SrPdRuGe2 [I-4m2], neutral Ge vacancy, 25-atom cell by r²SCAN → DOS within ~0.4 eV of EF 0.441 states/eV per atom
strontium peroxide (SrO₂) [#63], (100) surface plane, 5.2 Å thin film by PBEsol → computed energy band gap 2.50 eV
AlAu₂Ti₅ [#139], (100) surface plane, 10.0 Å thin film by PBEsol → DOS within ~0.2 eV of EF 1.265 states/eV per atom
AlTi₄GeN₂ [#187], (112̄0) surface plane, 6.0 Å thin film by HISS → WF 3.45 eV
Au₃PdMn₂ [#65], neutral Vac_Au defect (next to 4 Au, 6 Mn and 2 Pd), vs. pure elements, 36 atoms/cell by r²SCAN → defect formation enthalpy ΔHf 1.25 eV
CsH₂N [#11], (010) surface plane, 10.4 Å thin film by PBEsol+D3(BJ) → IP 2.95 eV
ordered HgSe₀.₂₅Te₀.₇₅ [#31], neutral Vac_Te defect (site 2 of 2), 32-atom host supercell by HSE06 → computed largest eigenvalue gap in the neighborhood of the Fermi level 0.586 eV, computed occupied-unoccupied gap 0.586 eV
Ba₂SeH₂ [#164], (101̄1) surface plane, 6.9 Å thin film by HSE06 → height difference between the highest and lowest nuclei in the film 4.461 angstrom, shortest nearest-neighbor distance 2.467 angstrom
V3N2 [R-3c], neutral N interstitial, 40-atom cell by HISS → DOS within ~0.4 eV of EF 0.410 states/eV per atom
TiCrN2 [P-3m1] by OFR2 (remark: not the ground state) → DOS within ~0.4 eV of EF 0.431 states/eV per atom, near-EF spin polarization 25.08 %, largest atomic spin magnetic moment 2.773 μ_B
Ru₇Hf₄Ge₆ [#229], Y_Hf defect, 1/8 substitution by HSE06 → substitutional energy 0.19 eV
Pd₅YCaGe₂ [#123], As_Ge defect, 1/8 substitution by optB88-vdW (remark: doubtful: it includes the strain energy of another functional's geometry) → substitutional energy -0.18 eV
Sn₃Pd₂ [#194], (0001) surface plane, 13.0 Å thin film by r²SCAN (remark: doubtful) → DOS within ~0.2 eV of EF 0.443 states/eV per atom
AlIn₃P₂Sb₂ [#42], neutral Vac_Sb defect, 32-atom host supercell by optB88-vdW (remark: doubtful: the moment doesn't fit the electron count, so bands are partly filled on this k-mesh) → total spin magnetic moment of the cell 0.671 μ_B, largest atomic spin magnetic moment 0.222 μ_B
In6Se3S2 [C2/m] by MS0 → DOS within ~0.4 eV of EF 0.198 states/eV per atom
UReB4 [Cmmm], (010) surface, 9.3 Å film by r2SCAN+SOC → computed energy band gap 0.00 eV
molybdenum oxytrichloride (MoOCl₃) [#5], neutral Vac_O defect, 30-atom host supercell by BEEF-vdW → total spin magnetic moment of the cell 8 μ_B, largest atomic spin magnetic moment 1.688 μ_B
Sn₈AgCuCo₄ [#12] by r²SCAN → mass per unit volume 8.475 g/cm³, mean distance to the closest neighbouring atom 2.586 angstrom, unit-cell edge length a 18.02 angstrom, b-axis length 4.138 angstrom, lattice parameter c 7.192 angstrom, lattice angle β of the conventional cell 97.63 deg
CsCaMnCl6 [C2], I substituting for Cl (site 1 of 3), 1 in 18 by PBEsol → computed largest eigenvalue gap in the neighborhood of the Fermi level 0.655 eV, computed occupied-unoccupied gap 0.503 eV
Li2CdTl [F-43m], (110) surface, 9.5 Å film by LDA → WF 4.11 eV
CrVTa₄C₄ [#166] by PBEsol+DMFT → maximum long-time d-shell magnetic moment in the paramagnetic phase 1.397 μ_B, largest instantaneous d-electron local moment 2.272 μ_B
Ga2AlB2P5 [Cm], (010) surface, 7.1 Å film by r²SCAN → surface energy γ 0.94 J/m²
Ti₂Se₃ [#11] by PBEsol → compression modulus 67 GPa
ilmenite TiSnO₃ by HISS → computed minimum vertical band gap 2.654 eV
Al₃Y₉S₂O [#164] by vdW-DF2 → formation energy -1.01 eV/atom
InAuSb [#156], (112̄0) surface plane, 12.2 Å thin film by LDA → WF 4.58 eV
WUN₄ [#123] by r²SCAN → DOS within ~0.4 eV of EF 0.324 states/eV per atom
Co3NiAs3S5 [R3], Zn substituting for Co, 1 in 6 by PBEsol → DOS within ~0.4 eV of EF 0.446 states/eV per atom
RuIrO4 [Cmmm], Cl substituting for O (next to 2 Ir and 1 Ru), 1 in 16 by r²SCAN → DOS within ~0.4 eV of EF 0.489 states/eV per atom
In₄PAsSb₂ [#121], neutral Vac_Sb defect, 32-atom host supercell by r2SCAN+D3(BJ)-ATM (remark: doubtful: the moment doesn't fit the electron count, so bands are partly filled on this k-mesh) → total spin magnetic moment of the cell 0.750 μ_B, largest atomic spin magnetic moment 0.046 μ_B
Co₂MnSe₆ [#12], freestanding sheet, 1L nanosheet by LDA → formation energy -0.28 eV/atom
Sr2ZrAlO6 [Fm-3m], Ti substituting for Zr, 1 in 4 by WC → DOS within ~0.4 eV of EF 0.469 states/eV per atom, largest atomic spin magnetic moment 0.004 μ_B